compound & symmetry & system & functional & remark & electron effective mass [m_e] \\
\hline
trigonal cesium iridium copper carbide Cs4IrCuC4 & P-3m1, no. 164 & - & DFT (PBEsol) & doubtful & 0.33 \\
rhombohedral Sb2STe2 & R3m, no. 160 & - & DFT (PBE) & doubtful & 0.11 \\
monoclinic AlBN2 & Cm, no. 8 & - & SCAN & - & 0.74 \\
SnGe2SiO8 & Pm & - & rVV10 & - & 0.23 \\
2H-PbI2 & P-3m1, no. 164 & free-standing 2D crystal, 3 layers & DFT-LDA & - & 0.23 \\
monoclinic magnesium cadmium chloride MgCdCl4 & P2/c, no. 13 & - & DFT-LDA & - & 0.42 \\
tetragonal yttrium scandium indium nitride Y5Sc3In4N12 & I-4m2, no. 119 & - & r2SCAN+rVV10 & - & 0.29 \\
tetragonal Na3AsS4 & P-421c, no. 114 & - & DFT (PBEsol) & - & 0.57 \\